Simulation summary

According to PET-OMat-S (machine-learned potential), Be3C4MgN8 in I222 has an incompressibility of 103 GPa.
According to PBEsol, Au4Nb in I4/m has an elastic modulus C44 of 43.05 GPa, a Poisson's ratio (Voigt–Reuss–Hill average) of 0.420, an aggregate compressional wave velocity VP of 3.676 km s⁻¹, a transverse sound velocity vt of the polycrystalline aggregate of 1.365 km s⁻¹ and a θD from elastic constants of 179.6 K.